First-principles data

| compound | symmetry | case | theory | result | measured |
|---|---|---|---|---|---|
| orthorhombic Zn₂O | Cmc2₁ | - | DFT-r2SCAN | E_form -1.1 eV per atom | - |
| monoclinic Na₂₁CaZr₁₂O₃₅(NO₂) | Cm | - | DFT-HSE06 | E_form -2.6 eV per atom | - |
| trigonal CdOI₂ | P3 | - | r2SCAN+rVV10 | E_form -0.6 eV per atom | - |
| monoclinic Ti₂OsO₆ | P2₁/c | - | r2SCAN+U | volumetric mass density 6.66 g/cm³ | - |
| monoclinic Mg₆Ni₃Fe₂O₁₂ | C2/m | start: HSE06 | spin-polarised G0W0@HSE06 | E(lowest unoccupied d) − E_CBM (G₀W₀/HSE06) 0.00 eV | - |
| SrGa2O3Se | P-31c | - | r2SCANh | magnetic moment 0.0 μ_B/atom | - |
| orthorhombic Fe₉Ga₇ | Cmmm | double counting: fixed, kelvin: 600 | r2SCAN+DMFT at 600 K with a fixed double counting, paramagnetic | charge gap of the paramagnetic DMFT solution 0.0 eV; maximum persistent local moment μ_loc (one Cartesian component, paramagnetic DMFT) 1.84 Bohr magnetons; largest equal-time local moment ⟨m_z²⟩^(1/2) from dynamical mean-field theory (DMFT) 2.36 Bohr magnetons | - |
| Cu2NbO3 | P-1 | - | DFT-r2SCAN | E_form -1.8 eV per atom | - |
| trigonal Th₂SbON | P3m1 | - | DFT-HSE06 | calculated band gap Eg 0.2 eV | - |
| orthorhombic Y₂PtP₂S | Immm | without spin polarization | r2SCAN+rVV10 | volumetric mass density 6.26 g/cm³; cohesive energy per atom 5.58 eV per atom | - |
| cubic Na₃PSe₄ | I-43m | - | DFT-r2SCAN | volume per atom 24 Å³/atom | - |
| 1T-VS2 | P-3m1 | j: 0.77, double counting: fixed, kelvin: 600 | PBEsol+DMFT at 600 K with J = 0.77 eV and a fixed double counting | magnetic-ion contribution to the states at the poorer edge of the DMFT gap (0 if there is no gap or a wide band sets it) 0.00 % | - |
| orthorhombic Cu₂AgSn | Pmmn | - | DFT-r2SCAN | E_form 0.1 eV per atom | - |
| trigonal ScRe₂C₂ (01-12) surface | P-3m1 | - | DFT-r2SCAN | electron work function 3.9 eV | - |
| monoclinic BOF | Cc | - | r2SCAN+rVV10 | E_form -2.8 eV per atom | B3O3F3 (phase not stated): formation enthalpy = -2454 kJ/mol, or -2.826 eV/atom (298.15 K, solution calorimetry) |
| tetragonal Fe₁₃Zr₂O₂₀ | I-4 | - | DFT-r2SCAN | maximum local magnetic moment 3.57 Bohr magnetons; spontaneous magnetization 0.85 T; E(lowest non-FM order) − E(FM) -145 meV per magnetic atom | - |